Computed values

| formula | space group | theory | V/N [Å³/atom] |
|---|---|---|---|
| SrNi3B | Imma | r2SCAN meta-GGA | 14.7 |